Computed values

Formula	Space group	Case	Theory	Remark	Result
M-type lutetium tantalate	C2/c	interstitial H atom (H<sub>i</sub>)	DFT-HSE06	-	charge-state transition level (1+/1-) referenced to the VBM 4.14 eV; charge-state transition level (1+/1-) under the CBM 1.58 eV
In<sub>2</sub>GeSe	I-42d	In vacancy (V<sub>In</sub>), in the growth regime where the defect forms most readily	r2SCAN+rVV10 with HSE06 band edges	further charges may be stable	energy of formation for net charge +1 with the electron chemical potential at the VBM 1.95 eV; energy of formation for net charge -1 with the electron chemical potential at the VBM 2.68 eV; energy of formation for net charge -2 with the electron chemical potential at the VBM 3.54 eV; energy of formation for net charge -3 with the electron chemical potential at the VBM 4.51 eV